Within r2SCAN meta-GGA, Sc6CS3 (space group No. 14) is found to have an electrons per atom (filled shells, Sc 3d) of 1.9, a band centre from the Fermi level (filled shells, Sc 3d) of -2.24 eV, an electrons per atom (filled shells, C 2p) of 3.5, a band centre from the Fermi level (filled shells, C 2p) of -2.66 eV, an electrons per atom (filled shells, S 3p) of 4.7 and a band centre from the Fermi level (filled shells, S 3p) of -5.34 eV.